DFT results

crystal & space group & case & theory & density of states within about 0.4 eV of the Fermi level [states/eV per atom] \\
\hline
Sc$_{3}$InN & P4/mmm, #123 & oxygen on the nitrogen site ($\mathrm{O_{N}}$), 25% O-doped, under -0.5% (001) epitaxial strain & revPBE+SOC & 0.515 \\
Si$_{2}$CGe & P3m1, #156 & gallium on the silicon site ($\mathrm{Ga_{Si}}$) (next to 4 C), Ga doping level: 25% & GFN1-xTB (tight binding) & 0.221 \\
ordered Hf$_{0.5}$Zr$_{0.5}$N & C2/m, #12 & - & DFT (PBE) & 0.319 \\
Ti$_{3}$Mo$_{3}$C$_{4}$Si$_{2}$ & P3m1, #156 & - & DFT (PBE) & 0.492 \\